Computed values

Formula	Symmetry	Case	Method	Result	experimental value
La₂CI₂	P3̄m1, No. 164	-	BEEF-vdW	formation energy per atom -1.1 eV/atom	-
Sb₂S₃	R3̄c, No. 167	at a pressure of 0.5 GPa	HSEsol	calculated E_g^dir 1.684 eV; median optical excitation energy 4.276 eV	Sb2S3 (Pnma) at ambient pressure: smallest direct gap 1.72 eV (single crystal, optical absorption)
Cs₂BaF₄	I4/mmm, No. 139	constrained to the Cs₂SrF₄ lattice	HSE	calculated E_g^dir 7.272 eV	-
Au2CdGeS4	Pmn21	on the lattice of Ag2CdGeS4	PBEsol+D3(BJ)	calculated E_gap 1.0 eV	-
3R-MoSe₂	R3m, No. 160	-1% strain applied along the [0001] axis	HSE06+D3	length of lattice vector a 3.267 angstrom; cell parameter along the c axis 19.43 angstrom; ρ 7.044 g/cc; average distance from each atom to its closest neighbor 2.506 angstrom; shortest Se–X distance (X in the first shell) 2.505 angstrom; d_max from Se to its first coordination shell 2.506 angstrom	unstrained MoSe2 (3R, R3m): a = 3.292, c = 19.392 Å; unstrained MoSe2 (hexagonal, P63/mmc): density 6.9 g/cm³ (298 K)
Ga₅H₉	I4mm, No. 107	-	r2SCAN+D4	V/N 16 Å³/atom	-
HfZrIr2Co2In2	P-4m2	-2.4% biaxial strain in the (001) plane, other dimensions held	r²SCAN	calculated E_gap 0.0 eV	-
zincblende MgSe	-	ε_biax = -1.5% in the (001) plane	r²SCAN	V/N 26 Å³/atom	-